- wurtzite-phase Al0.67Sc0.33N(0001) layer between two aluminum (111) contacts held at the same potential, 8 cation planes thick, ordered alloy with zigzag chains of the rarer cation, fcc Al strained to fit the film, abrupt single-domain model, polarized from bottom to top, with one N vacancy in the outermost layer at the top interface, one per 55 Å², neutral cell: r2SCAN+rVV10 (remark: not checked against measurements; an electrode reconstructed) d(vacancy–nearest Sc) after relaxation 2.15 angstrom, d(vacancy–nearest Al) after relaxation 1.93 angstrom